Calculated properties

the iron aluminum silicide FeAl$_{2}$Si$_{2}$ (C2/m) was studied in r²SCAN, where its avg. Bader vol. (Fe) equals 19.6 Å^3, its avg. Bader vol. (Al) equals 7.0 Å^3 and its avg. Bader vol. (Si) equals 18.1 Å^3.

Within r²SCAN + spin-orbit coupling, intermetallic BaRh (R-3m) is found to have an orbital moment of Ba for c-axis magnetisation of 0.002 Bohr magnetons, an orbital moment of Rh for c-axis magnetisation of 0.062 Bohr magnetons, a Ba orbital moment for magnetization along the a axis of 0.002 Bohr magnetons and a Rh orbital moment for magnetization along the a axis of 0.066 Bohr magnetons.

Within r²SCAN + spin-orbit coupling, the cobalt vanadium sulfide CoV$_{2}$S$_{4}$ (C2/m) is found to have a m$_{L}$(Co) with the spin axis along [0.98 0 1] of 0.086 Bohr magnetons and a m$_{L}$(V) with the spin axis along [0.98 0 1] of -0.024 Bohr magnetons.

Within r²SCAN, the Mössbauer hyperfine parameters of 193Ir in iridium platinum germanide IrPtGe$_{4}$ (I4$_{1}$/amd) is found to have a QS(Ir) of -0.13 mm/s, an electric field gradient (EFG) V$_{zz}$ at iridium nuclei of -0.81 ×10²¹ V/m² and a η$_{Q}$(Ir) of 0.00.

Within HSE, Ni3CrS4 (P-43m) is found to have a calculated electronic band gap of 0.5 eV.

Within r²SCAN+rVV10 with HSE06 band edges, V$_{2}$MoO$_{8}$(010) grown on cubic PbTiO$_{3}$(110) (remark: this method missed its lab check) is found to have an E$_{v}$(V$_{2}$MoO$_{8}$) - E$_{v}$(PbTiO$_{3}$) of -0.62 eV and an E$_{c}$(V$_{2}$MoO$_{8}$) - E$_{c}$(PbTiO$_{3}$) of -1.36 eV.

the bismuth gold oxide BiAuO$_{2}$ (P2$_{1}$/m) was studied in r²SCAN, where its absolute value of the nuclear quadrupole coupling constant of gold equals 475 MHz and its maximum gold nuclear quadrupole resonance (NQR) frequency equals 238 MHz.

Within r²SCAN, intermetallic CaYAg (I4mm) is found to have a ΔH$_{f}$ of -0.2 eV/atom.

Within r²SCAN, W3O8 (Cmmm) is found to have a Weiss temperature of 9.5 K.

Within HSE, Hf$_{W}$ in 2H-WS$_{2}$ (P6$_{3}$/mmc) (remark: this method failed its lab check on such levels) is found to have a charge-state transition level (0/-) referenced to the VBM of 0.23 eV.

intermetallic CoNiPd$_{6}$ (P4/mmm) was studied in r²SCAN, where its electric field gradient (EFG) V$_{zz}$ at cobalt nuclei equals -1.29 ×10²¹ V/m², its η$_{Q}$(Co) equals 0.00, its absolute value of the nuclear quadrupole coupling constant of cobalt equals 13.1 MHz, its maximum cobalt nuclear quadrupole resonance (NQR) frequency equals 2.80 MHz, its electric field gradient (EFG) V$_{zz}$ at nickel nuclei equals 2.64 ×10²¹ V/m² and its η$_{Q}$(Ni) equals 0.00.

Holes in Cd2OS (I-42d) was studied in HSE06 + spin-orbit coupling, where its Seebeck coefficient at 300 K and a carrier concentration of 1e+18 cm⁻³ equals 524 μV K⁻¹, its Seebeck coefficient at 300 K and a carrier concentration of 1e+19 cm⁻³ equals 331 μV K⁻¹, its Seebeck coefficient at 300 K and a carrier concentration of 1e+20 cm⁻³ equals 167 μV K⁻¹ and its Seebeck coefficient at 300 K and a carrier concentration of 1e+21 cm⁻³ equals 77 μV K⁻¹.

The Mössbauer hyperfine parameters of 197Au in intermetallic YPdAuZn (R3m) was studied in r²SCAN, where its QS(Au) equals 1.92 mm/s, its electric field gradient (EFG) V$_{zz}$ at gold nuclei equals 18.1 ×10²¹ V/m² and its η$_{Q}$(Au) equals 0.00.

Within r²SCAN + spin-orbit coupling, the bismuth tin selenide Bi$_{2}$SnSe$_{4}$ (R-3m) (remark: The undoped crystal's own electrons and holes change the coefficient by 10 μV/K or more up to 10¹⁹ per cm³ at 300 K, up to 10²⁰ at 600 K and up to 10²⁰ at 900 K, and the second set's often at heavier doping and lower temperature too. Those values hang on the gap, and on giving electrons and holes the same relaxation time. r2SCAN usually makes a gap too narrow. HSE06 gives these bands a gap of 0.20 eV) is found to have an intrinsic S$_{aa}$(600 K) of -9 μV K⁻¹ and an intrinsic S$_{aa}$(900 K) of 0 μV K⁻¹.

Within r²SCAN+rVV10, AuSn(10-11) with a TaP(001) overlayer (remark: the work of separation and contact potential missed their lab checks) is found to have an ideal work of separation of 1.62 J/m2 and a work function of TaP minus that of AuSn of 0.03 eV.

La4CuIn3 (P4/mmm) was studied in r²SCAN, where its universal anisotropy index A^U equals 1.6.